Compound & System & Theory & Remark & Monolayer thickness (top atom of the uncoated surface to top atom of the molecules, excluding H) [angstrom] \\
\hline
bare RuAl(110) & ordered monolayer of the sulfonic acid C18H38O3S (R-SO3H → RSO3* + ½ H2, R = octadecyl), 3.19 molecules per nm², 2 per cell & rev-vdW-DF2 & this kind of calculation missed its lab check; r2SCAN+rVV10's magnetism here may be an artefact & 16.1 \\
adsorbate-free NiAl(110) & ordered monolayer of the alkyne C10H18 (R-C≡CH → RCC* + ½ H2, R = octyl), areal density 4.33 nm⁻², 1-molecule supercell & rev-vdW-DF2 & this kind of calculation missed its lab check & 9.8 \\
bare RuO2(110) & ordered monolayer of the alcohol C12H26O (R-OH → RO* + H*, R = dodecyl, H* on a surface anion), 2.55 molecules per nm², 1 per cell & rev-vdW-DF2 & this kind of calculation missed its lab check; r2SCAN+rVV10's magnetism here may be an artefact; without spin, though the layer may be magnetic & 7.5 \\
adsorbate-free Pt(111) surface & ordered monolayer of the amine C18H39N (R-NH2 → RNH2*, R = octadecyl), areal density 4.28 nm⁻², 2-molecule supercell & rev-vdW-DF2 & this kind of calculation missed its lab check & 19.6 \\
adsorbate-free Al(111) surface & ordered monolayer of the alcohol C8H18O (R-OH → RO* + ½ H2, R = octyl), areal density 3.63 nm⁻², 1-molecule supercell & rev-vdW-DF2 & this kind of calculation missed its lab check & 8.6 \\
unpassivated (010) face of β-Ga$_2$O$_3$ & ordered monolayer of the thiol C18H38S (R-SH → RS* + H*, R = octadecyl, H* on a surface anion), areal density 2.91 nm⁻², 2-molecule supercell & rev-vdW-DF2 & this kind of calculation missed its lab check & 14.1 \\
clean wurtzite ZnO(10$\bar{1}$0) & ordered monolayer of C6H6O (R-OH → RO* + H*, R = phenyl, H* on a surface anion), areal density 3.98 nm⁻², 2-molecule supercell & rev-vdW-DF2 & this kind of calculation missed its lab check & 4.4 \\
clean rutile TiO$_2$ (110) surface & ordered monolayer of the thiol C11H22S (R-SH → RS* + H*, R = undec-10-enyl, H* on a surface anion), areal density 3.49 nm⁻², 2-molecule supercell & rev-vdW-DF2 & this kind of calculation missed its lab check; sensitive to the slab's thickness; protons moved, so the layer isn't quite the equation's product & 10.5 \\
bare Ta(110) & ordered monolayer of the thiol C11H24S (R-SH → RS* + ½ H2, R = undecyl), 5.21 molecules per nm², 2 per cell & rev-vdW-DF2 & this kind of calculation missed its lab check & 14.6 \\
hydroxylated m-HfO$_2$($\bar{1}$11), 2.3 terminal OH nm⁻² and 2.3 bridging OH nm⁻² & ordered monolayer of the silanetriol C12H28O3Si (O-H* + R-Si(OH)3 → O-Si(OH)2R* + H2O, R = dodecyl), areal density 2.29 nm⁻², 1-molecule supercell & rev-vdW-DF2 & this kind of calculation missed its lab check; the silanes aren't cross-linked; protons moved, so the layer isn't quite the equation's product; includes a rearrangement of the surface & 7.4 \\
adsorbate-free AlN(10$\bar{1}$0) & ordered monolayer of the phosphonic acid C6H2F5O3P (R-PO(OH)2 → RPO3H* + H*, R = pentafluorophenyl, H* on a surface anion), areal density 4.32 nm⁻², 2-molecule supercell & rev-vdW-DF2 & this kind of calculation missed its lab check; protons moved, so the layer isn't quite the equation's product; the molecules pull a cation off the surface, and may etch it & 8.3 \\
adsorbate-free GaN(10$\bar{1}$0) & ordered monolayer of the thiol C11H24OS (R-SH → RS* + H*, R = 11-hydroxyundecyl, H* on a surface anion), areal density 4.06 nm⁻², 2-molecule supercell & rev-vdW-DF2 & this kind of calculation missed its lab check & 12.4 \\